formula & space group & method & V/N [Å³ per atom] \\
\hline
trigonal Li$_6$BiTe$_2$ & P-3m1 & r2SCAN+D4 & 23 \\